First-principles data

Compound  Symmetry  Case  Functional  Remark  Result
PtAg2Hg2Cu3  Pmmm  -  r2SCAN  -  density of states within about 0.4 eV of the Fermi energy 0.292 states/eV per atom
CaYIr2Ga  C2  V_Ga^0 defect, 35-atom supercell  PBEsol  -  density of states within about 0.4 eV of the Fermi energy 0.487 states/eV per atom
Zr2NiSi2  C2/m  Sb_Si defect (4-fold site), 1 out of 12  BEEF-vdW  -  density of states within about 0.4 eV of the Fermi energy 0.558 states/eV per atom
CaRuCoSi2  I-4m2  Co_i^0 defect, 25-atom supercell  r²SCAN-L  -  density of states within about 0.4 eV of the Fermi energy 0.526 states/eV per atom
SrCuGe  P-6m2  Li substituting for Cu, 1 in 8  LDA  -  density of states within about 0.4 eV of the Fermi energy 0.598 states/eV per atom
B35 FeGe  -  Ta_Ge defect (site 2 of 2), 1 out of 18  r2SCAN  -  density of states within about 0.4 eV of the Fermi energy 0.589 states/eV per atom; spin polarisation in the vicinity of the Fermi level -6.81 %; total spin magnetic moment of the cell 35.12 μB; maximum atom-resolved spin moment 2.171 μB
pyrite-type IrO2  -  H_O defect, doped with 6.25% hydrogen  PBEsol  -  density of states within about 0.4 eV of the Fermi energy 0.586 states/eV per atom
PtSeTe  C2/m  -  HSE06+D3(BJ)  -  density of states within about 0.4 eV of the Fermi energy 0.244 states/eV per atom
CaAuF4  I4/mcm  Ca_Au^0 defect, 24-atom supercell  r²SCAN+D3(BJ)-ATM+SOC  doubtful: the average over energy may be far from the value at the Fermi level itself, and can even change the other way  density of states within about 0.4 eV of the Fermi energy 0.335 states/eV per atom
Ga4N2AsSb  P-4m2  Ga_Sb^0 defect, 32-atom supercell  r2SCAN  doubtful  density of states within about 0.4 eV of the Fermi energy 0.178 states/eV per atom
TiMoCN  P63mc  -  LDA  -  density of states within about 0.4 eV of the Fermi energy 0.770 states/eV per atom; maximum atom-resolved spin moment 0.000 μB
PdGa4Al  I4/mcm  In_Pd defect, 1 out of 4  HSE12  doubtful  density of states within about 0.4 eV of the Fermi energy 0.222 states/eV per atom
MgSc2Ru4Al  P4/mmm  neutral Mg vacancy, 32-atom cell  r²SCAN+D3(BJ)-ATM  -  density of states within about 0.4 eV of the Fermi energy 0.977 states/eV per atom
MoVS3Te  P3m1  -  r²SCAN+rVV10  -  density of states within about 0.4 eV of the Fermi energy 0.239 states/eV per atom; spin polarisation in the vicinity of the Fermi level -10.60 %; maximum atom-resolved spin moment 1.173 μB
Hf2TaNb3N6  P3m1  Ti_Hf defect (site 1 of 2), 1 out of 8  r2SCAN  -  density of states within about 0.4 eV of the Fermi energy 0.255 states/eV per atom
NbCr2Se6  -  Nb_Cr^0 defect in a sheet, 27-atom supercell  PBEsol  -  density of states within about 0.4 eV of the Fermi energy 0.451 states/eV per atom; spin polarisation in the vicinity of the Fermi level 12.64 %; maximum atom-resolved spin moment 2.344 μB